DFT results

Task: estimate the vdW-DF result for trigonal Li2SnBr6 (P-31m).
Answer: volume 30.2 Å^3/atom

Q: What does DFT-r2SCAN give for monoclinic V2OF5 (C2) (biaxial ε∥ = -2.4%, (001) plane)?
A: The volume is 11.9 Å^3/atom.

Task: estimate the PET-MAD-S 1.6 (machine-learned potential) result for Mg2Ge2P3As (Pm) (P1 order with 58% unlike pairs).
Answer: volume 23.0 Å^3/atom

Task: estimate the DFT-PBEsol result for monoclinic BeZnSi2As4 (C2).
Answer: volume 20.1 Å^3/atom